DFT results

[PBE] L12 FeNi3 (space group Pm-3m, No. 221): a = 3.541 angstrom, calculated density = 8.671 g cm⁻³, mean nearest-neighbor separation = 2.504 angstrom, shortest Fe nearest-neighbour distance = 2.504 angstrom, distance from Fe to its farthest first-shell neighbor = 2.504 angstrom; vs expt.: a = 3.552 Å (ordered Cu3Au type)